Computed values

## CaB2GeO6 in R-3
DFT (LDA) results
lowest optical phonon at the zone centre (negative if imaginary): 189.4 cm⁻¹

## Li4BaSb2 in R-3m
PET-OMAD-S (machine-learned potential) results
lowest optical phonon at the zone centre (negative if imaginary): 61.03 cm⁻¹

## Ag2 S4 Si1 Zn1 in Pc, monoclinic, under uniaxial strain of -3% in the [001] direction
MACE-MPA-0 (machine-learned potential) results
lowest optical phonon at the zone centre (negative if imaginary): 30.05 cm⁻¹

## Au3Ag2In in P-6m2
DFT (r2SCAN) results
lowest optical phonon at the zone centre (negative if imaginary): 29.59 cm⁻¹

## MgCdSSe in P3m1, at 2 GPa
PET-OMat-S (machine-learned potential) results
lowest optical phonon at the zone centre (negative if imaginary): 54.47 cm⁻¹
mean lattice thermal conductivity at 300 K: 7.404 W/(m K)
lattice thermal conductivity across the c axis at 300 K: 8.097 W/(m K)
lattice thermal conductivity along the c axis at 300 K: 6.019 W/(m K)
mean lattice thermal conductivity at 300 K with a single isotope of each element: 7.630 W/(m K)

## Cr1 Rh5 in Cmmm, orthorhombic
DFT-PBEsol results
lowest optical phonon at the zone centre (negative if imaginary): 148.1 cm⁻¹

## As1 Li2 Na1 in R3m, rhombohedral
SG4 results
lowest optical phonon at the zone centre (negative if imaginary): 107.8 cm⁻¹

## Cd1 Ga2 Nb1 in P4/mmm, tetragonal, cell parameters taken from HfCdGa<sub>2</sub>
hybrid DFT (HSE06) results
lowest optical phonon at the zone centre (negative if imaginary): 100.7 cm⁻¹